Task: estimate the r2SCAN+rVV10 result for CaGeBr4 (space group C2/m, monoclinic).
Answer: calculated lowest direct bandgap 3.026 eV

Q: What does HSE06 give for KScSe2 (potassium scandium selenide) (space group R-3m, rhombohedral) (lattice fixed to that of KScS2)?
A: The calculated lowest direct bandgap is 3.070 eV.